Calculations on the jump of one host Hf atom into a neighboring Hf vacancy in Al3Hf (I4/mmm) (3.92 Å jump with fractional vector 0, -1, 0, D022 structure) with LAK + a wind-force scattering model (remark: the same calculation in r2SCAN missed its lab check; may depend on the cell's size; another atom leaves its site on the way; its sign is often wrong in transition metals) yield an electron-wind parameter K = ρZ_wind for I ∥ jump vector, counted negative when the wind drives the atom along the electron flow of -313 uOhm cm.